Simulation summary

r2SCAN gives Cu2 Hf1 In2 Pt2 Ti1 (space group No. 82) (using the HfTiNi2Cu2In2 cell parameters) an average nearest-neighbor distance ⟨dNN⟩ of 2.642 Å and a Pt-site bond length averaged over the 11 nearest neighbours of 2.799 Å.
PBEsol predicts that Mo5 V3 (space group No. 65) has a density of states N(E) averaged over approximately EF ± 0.2 eV of 0.514 states/eV per atom.
AM05 predicts that Co3 Ni1 (space group No. 194) has a magnetic moment per atom of 1.4 μB/atom.
vdW-DF3-opt2 predicts that TiNbRh6In4 (space group Cmmm) has a theoretical E_gap of 0.0 eV.
LDA predicts that Cd2 Pb1 Se4 Zn1 (space group No. 1) has a harmonic mean of the directional hole effective masses of 0.555 m0.
HSE06+D3(BJ) predicts that Hf3Te2 (space group I4/mmm) has a density of states N(E) averaged over approximately EF ± 0.2 eV of 0.303 states/eV per atom.
AM05 gives ZrV2 (space group P6/mmm) (remark: doubtful) a mean Fermi speed of 2.500 10⁵ m/s.
HSEsol predicts that Al2 C2 Cr1 Zr3 (space group No. 156) (using the Ta3CrAl2C2 cell parameters) has a theoretical E_gap of 0.0 eV.
SOGGA gives Co4 Ni1 Si5 (space group No. 83) (remark: doubtful: it includes the strain energy of another functional's geometry) a heat of formation of -0.6 eV atom⁻¹.
BLYP predicts that O3 Sc1 (space group No. 63) has a theoretical E_gap of 0.0 eV.
r2SCAN+rVV10 gives Co3 Rh1 (space group No. 187) ([0001] axis strained uniaxially by -0.5%) a theoretical E_gap of 0.0 eV.
r2SCAN predicts that N2 S1 Se1 Te1 Y4 (space group No. 2) (P-1 configuration, 80% heteroatomic pairs) has a V/N of 23 Å³ per atom.
MS0 gives Ag1 K1 Na2 O2 (space group No. 139) (remark: doubtful) a conduction-band effective mass of 0.92 m0.
PBEsol predicts that Ta2MnAu9 (space group P4/mmm) has a V/N of 17 Å³ per atom.
GFN1-xTB (tight binding) predicts that C2 Ge2 Si3 (space group No. 160) (3 GPa) has a V/N of 16 Å³ per atom.
r2SCAN predicts that Al3 Mg3 O14 Si2 Ta1 (space group No. 150) has a heat of formation of -3.1 eV atom⁻¹.
PBEsol predicts that Cs1 S2 Tm1 (space group No. 166) (-1% isotropic strain within the (0001) plane) has a maximum local spin moment of 1.647 μ_B and an average in-plane stress (tensile positive) of -0.801 GPa.
r2SCAN gives Cd1 Ge1 In2 P4 (space group No. 121) a harmonic mean of the directional hole effective masses of 0.201 m0.
MACE-MPA-0 (machine-learned potential) gives Al3 Cu1 Nb2 (space group No. 166) a minimum optical phonon frequency ω_min at the Γ point (imaginary modes negative) of 100.2 cm-1.
PBEsol gives Ir1 Sn1 Te1 (space group No. 14) a heat of formation of -0.4 eV atom⁻¹.
PBEsol predicts that Co2 Ni1 Pt1 (space group No. 38) (-3% isotropic strain within the (100) plane) (remark: doubtful: the average over energy may be far from the value at the Fermi level itself, and can even change the other way) has a density of states N(E) averaged over approximately EF ± 0.2 eV of 0.968 states/eV per atom and a spin polarisation in the vicinity of the Fermi level of -67.66 %.
SevenNet-0 (machine-learned potential) predicts that Mg4ZnS4Se (space group R3m) has a V/N of 23 Å³ per atom.
MACE-MPA-0 (machine-learned potential) predicts that Al2 As2 O1 Rb2 (space group No. 12) has a K0 of 31 GPa.
MACE-MPA-0 (machine-learned potential) gives NaAgGa2Se4 (space group I-42m) a C44 of 10.74 GPa, a Poisson's ratio (Hill) of 0.361, a polycrystalline P-wave velocity of 3.484 km/s, a transverse wave speed cT in a polycrystalline solid of 1.626 km/s and a Debye temperature (elastic) of 182.6 K.
PBEsol gives Hf1 Nb1 Ta1 (space group No. 156) a C13 of 110.4 GPa, a C33 of 249.7 GPa, a C44 of 53.84 GPa, a Poisson's ratio (Hill) of 0.362, a polycrystalline P-wave velocity of 4.103 km/s and a transverse wave speed cT in a polycrystalline solid of 1.908 km/s.
QSGW predicts that SiSe (space group Imma) has a theoretical Eg^dir of 1.401 eV.
PBEsol gives Cd1 Cu3 O4 (space group No. 223) a heat of formation of -0.7 eV atom⁻¹.
GW (G0W0@PBE) gives F3 In2 P3 Sc2 (space group No. 5) a theoretical Eg^dir of 1.377 eV.
MACE-MPA-0 (machine-learned potential) predicts that Gd1 In1 Se2 (space group No. 166) has a G_VRH of 20.36 GPa, a Hill-averaged Young's modulus of 50.08 GPa, a C11 of 62.60 GPa, a C12 of 12.06 GPa, a C13 of 18.04 GPa and a C33 of 56.53 GPa.
PBEsol gives Ir2 Mg1 Si2 (space group No. 59) a density of states N(E) averaged over approximately EF ± 0.2 eV of 0.292 states/eV per atom.
HSE06 gives Mg2 Pb2 S3 Se1 (space group No. 160) a theoretical E_gap of 1.3 eV.
AM05 gives Ni3 Pt4 Ru1 (space group No. 139) a theoretical E_gap of 0.0 eV.